Computed values

crystal & symmetry & functional & result & observed \\
\hline
tetragonal V3WCr2 & #123 & r²SCAN & Drude plasma energy ħΩ_p 5.21 eV; Fermi velocity vF (rms) 4.15 ×10⁵ m/s; resistivity–mean free path product (ρλ) 8.08 ×10⁻¹⁶ Ω m²; minimum plasma energy ħω_p 3.12 eV; ħω_p (max) 5.98 eV; figure of merit ρλ along the optimal transport axis 6.16 ×10⁻¹⁶ Ω m² & - \\
hexagonal Ru3Ir & #194 & r²SCAN & ε2 at 0.5 eV excluding the intraband (Drude) term 45; ε2 at 0.75 eV excluding the intraband (Drude) term 39; ε2 at 1 eV excluding the intraband (Drude) term 38; ε2 at 1.25 eV excluding the intraband (Drude) term 35; ε2 at 1.5 eV excluding the intraband (Drude) term 40; ε2 at 2 eV excluding the intraband (Drude) term 48 & - \\
Cs2NpI2Br4 & I4/mmm & r2SCAN+U & magnitude of the I quadrupole coupling constant 235 MHz; maximum iodine nuclear quadrupole resonance (NQR) frequency 70.4 MHz; electric field gradient Vzz at Br 7.69 ×10²¹ V/m²; EFG asymmetry (Br) 0.09; magnitude of the Br quadrupole coupling constant 57.4 MHz; maximum bromine nuclear quadrupole resonance (NQR) frequency 28.8 MHz & - \\
hexagonal Y3Rh2PtZn3 & #189 & r²SCAN & small-sphere absorption in water over the 400–700 nm range 17 μm²/μm³; small-sphere absorption in water over the 700–1350 nm range 4.7 μm²/μm³ & - \\
triclinic CsHg2MnCl8 & #2 & r2SCAN+U+rVV10 shifted to the HSE06 gap & long-wavelength limit of the optical refractive index n∞ 1.90; ion-clamped dielectric constant 3.62; optical constant n at 589 nm 1.99; long-wavelength birefringence 0.291; birefringence (λ = 589 nm) 0.357; optical absorption edge at 1 μm⁻¹ (direct transitions only) 2.68 eV & - \\
tetragonal HfFe4Ni15 & #123 & r²SCAN & C11 299 GPa; C12 159 GPa; C13 166 GPa; C33 291 GPa; C44 140 GPa; C66 135 GPa & - \\
monoclinic La2Ag2Zn3 & #12 & r²SCAN & C11 108 GPa; C12 54.6 GPa; C13 48.4 GPa; C22 106 GPa; C23 37.7 GPa; C33 95.4 GPa & - \\
triclinic MgZnGa4 & #2 & r²SCAN & calculated bandgap energy 0.0 eV & - \\
atacamite Cu2(OH)3Cl & - & r²SCAN & rigidity modulus 24.4 GPa; Young modulus 65.9 GPa; Poisson's ratio 0.35; mass density 3.77 g/cm³; hydrostatic bulk modulus 71.8 GPa; universal anisotropy 1.3 & density = 3.76 g/cm³ (atacamite, specific gravity) \\
Ba3Au4Bi2 & C2/m & r2SCAN+rVV10 & bare intraband plasma frequency ħω_p 2.85 eV; unscreened plasma energy (minimum over polarisation directions) 0.68 eV; energy of the lowest-lying plasmon 9.97 eV; solar absorptance of an opaque sample 55 %; luminous transmittance T_lum for a 10 nm thin film 27 %; width of the hyperbolic region 0.26 eV & - \\
rhombohedral Ni2HfSnO6 & #146 & r2SCAN+U & C11 319 GPa; C12 147 GPa; C13 138 GPa; C33 281 GPa; C44 102 GPa; C14 -6.3 GPa & - \\
hexagonal Sc3IrGa3Si2 & #189 & r²SCAN & volume 17 Å^3/atom & - \\